Computed values

r²SCAN predicts that Hf2B2N (R-3m) has a shear modulus of 214 GPa and a Young's modulus of 507 GPa. HSE predicts that BaSbF5 (Pbcm) has a calculated least direct gap of 6.25 eV. r2SCAN with independent particles and HSE06's gap gives monoclinic K2Ag2US4 (C2/m, no. 12) a spread of the onset of absorption between polarisations of 0.18 eV, an electronic permittivity by independent particles of 4.96, a limiting solar efficiency of a film 30 nm thick of 1.7 % and an absorption coefficient at 589 nm of 0.00 per μm. r²SCAN predicts that orthorhombic BiScS3 (Pnma, no. 62) has a volume of 23.7 Å³ per atom. Boltzmann equation in r2SCAN gives tetragonal NaLiBe2As2 (P4/nmm, no. 129) (temperature: 300) a mean lattice thermal conductivity at 300 K by the Boltzmann equation in r2SCAN of 5.85 W/(m K), a lattice thermal conductivity in r2SCAN at 300 K in the worst direction of 2.27 W/(m K), a ratio of the lattice thermal conductivity in r2SCAN at 300 K in the best direction to that in the worst of 3.4, a mean width of the phonons, as a share of their frequency, in r2SCAN at 300 K of 2.5 % and a share of the lattice thermal conductivity that is tunnelling between modes at 300 K by the Boltzmann equation in r2SCAN of 4.26 %. r²SCAN gives CuAu-ordered GaAlN2 (temperature: 300) a lattice thermal conductivity in its best direction at 300 K by the Boltzmann equation in r2SCAN of 158.53 W/(m K), a mean lattice thermal conductivity with one isotope of each element at 300 K by the Boltzmann equation in r2SCAN of 154.82 W/(m K), a share of the heat-carrying phonons' scattering that is by four-phonon collisions at 300 K by the Boltzmann equation in r2SCAN of 2.1 %, a free path beyond which half of the heat is carried at 300 K by the Boltzmann equation in r2SCAN of 325.9 nm, a lattice thermal conductivity along a at 300 K by the Boltzmann equation in r2SCAN of 158.53 W/(m K) and a lattice thermal conductivity along b at 300 K by the Boltzmann equation in r2SCAN of 158.53 W/(m K). r²SCAN gives orthorhombic LuS2 (Immm, no. 71) a formation energy of -1.87 eV per atom. r2SCAN+rVV10 gives orthorhombic PdS2 (Pbca, no. 61) a bulk modulus of 53 GPa.